First-principles data

compound  space group  system  theory  remark  log10 of the vacancies per host atom needed to trap half of the C (100 °C)  log10 of the vacancies per host atom needed to trap half of the C (400 °C)  log10 of the vacancies per host atom needed to trap half of the C (800 °C)
RuO2  P42/mnm  C trapped at a vacancy of O  r2SCAN  not checked against measurements; run without spin, though r2SCAN would give the crystal moments  -36.5  -20.5  -13.0